We ran r²SCAN on the (0001) surface of LiTlZr2S4 (space group R-3m) and found that its work function is 2.6 eV.

We ran GGA-PBEsol on the (111) surface of LiPt4CuZnAl (space group P4/mmm) and found that its work function is 4.4 eV.